1. monoclinic Pb3MoO6 (C2/m, monoclinic): PBEsol CBM effective mass 0.59 m0